Computed values

Within r²SCAN, C4 Hf2 K1 Se8 Ta6 (space group #164) is found to have a cell volume per atom of 21 Å3/atom.
Within r²SCAN, LiNiCuIn (space group Pmmm) is found to have a cell volume per atom of 14 Å3/atom.
Co3 Th1 (space group #166) was studied in r²SCAN, where its cell volume per atom equals 15 Å3/atom.
Within r²SCAN, In2 N7 P3 (space group #113) is found to have a cell volume per atom of 11 Å3/atom.
Within r²SCAN+rVV10, ordered AlSb₀.₂₅As₀.₇₅ (space group #215) is found to have a cell volume per atom of 24 Å3/atom.
C26 Zr27 (space group #225) was studied in r²SCAN, where its cell volume per atom equals 13 Å3/atom.
Ca2 Mo3 O8 (space group #160) was studied in HSE, where its cell volume per atom equals 12 Å3/atom.
Within r²SCAN+rVV10, Zn2InGa2As3Te2 (space group Imm2) is found to have a cell volume per atom of 26 Å3/atom.
Within r²SCANh, Ag1 B16 Bi8 O48 Sc7 (space group #2) is found to have a cell volume per atom of 11 Å3/atom.
ordered Ta₂Se₀.₅S₀.₅ (space group #99) was studied in r²SCAN+rVV10, where its cell volume per atom equals 18 Å3/atom.
C8 Nb4 Y4 Zr3 (space group #12) was studied in r²SCAN, where its cell volume per atom equals 16 Å3/atom.
Within r²SCAN, Al1 Mg4 O48 Rb1 Si16 V4 (space group #2) is found to have a cell volume per atom of 13 Å3/atom.